Computed values

compound; space group; case; theory; remark; result
Ni3P2; P-4m2; -; optB88-vdW; -; average DOS within approximately ±0.2 eV of the Fermi level 0.740 states/eV per atom
monoclinic Fe2CoMn3; #10; lattice parameters set to Fe2CoPt3 values; PBEsol; -; "average DOS within approximately ±0.2 eV of the Fermi level 1.815 states/eV per atom; spin polarization around the Fermi energy -8.66 %; largest single-site spin moment (m_max) 3.215 μ_B"
rhombohedral MoCo3Si4; #146; -0.5% (0001) biaxial strain; r2SCAN; -; "average DOS within approximately ±0.2 eV of the Fermi level 0.686 states/eV per atom; strain-induced change in total energy 0.616 meV/atom; mean in-plane stress σ∥ (positive = tensile) -1.774 GPa"
rhombohedral Cu2CrCl6; #146; lattice parameters set to Cu2MoCl6 values; vdW-DF2; -; "average DOS within approximately ±0.2 eV of the Fermi level 0.905 states/eV per atom; spin polarization around the Fermi energy 85.06 %; largest single-site spin moment (m_max) 2.771 μ_B"
Ru5Si3; Cmmm; -; PBEsol; -; "average DOS within approximately ±0.2 eV of the Fermi level 0.701 states/eV per atom; spin polarization around the Fermi energy -32.86 %; largest single-site spin moment (m_max) 0.635 μ_B"
rhombohedral Sc2SbS; #166; lattice parameters set to Sc2BiS values; MGGAC; -; "average DOS within approximately ±0.2 eV of the Fermi level 0.450 states/eV per atom; average band velocity magnitude at EF 4.854 10⁵ m/s"
tetragonal Pt2Si; #139; -; WC; -; "average DOS within approximately ±0.2 eV of the Fermi level 0.251 states/eV per atom; average band velocity magnitude at EF 10.46 10⁵ m/s"
monoclinic Ir2NiCu2Al5; #8; -; r2SCAN; -; average DOS within approximately ±0.2 eV of the Fermi level 0.379 states/eV per atom
Bi-IV; -; uniaxial strain ∥ [001]: +4.5%; optPBE-vdW; doubtful; average DOS within approximately ±0.2 eV of the Fermi level 0.605 states/eV per atom
cubic LaPo; #225; -; optB88-vdW; -; "average DOS within approximately ±0.2 eV of the Fermi level 0.846 states/eV per atom; average band velocity magnitude at EF 5.392 10⁵ m/s; arithmetic mean of the Voigt and Reuss shear moduli 18.20 GPa; isotropic Young's modulus in the Voigt–Reuss–Hill (VRH) scheme 48.78 GPa; elastic constant C11 132.2 GPa; elastic constant C12 10.15 GPa"
tetragonal Au4Ag4Sn; #139; -; LDA; -; average DOS within approximately ±0.2 eV of the Fermi level 0.281 states/eV per atom
monoclinic VPtTe4; #10; -; rev-vdW-DF2; -; "average DOS within approximately ±0.2 eV of the Fermi level 0.612 states/eV per atom; spin polarization around the Fermi energy 48.38 %; largest single-site spin moment (m_max) 1.578 μ_B"